[PET-OMat-S (machine-learned potential)] Na₂ThN₂ in P3̄, at 6 GPa: average volume per atom = 15.0 A^3/atom
[r2SCAN] Ga₂AlN₃ in Immm, +1% uniaxial strain along [001]: average volume per atom = 9.1 A^3/atom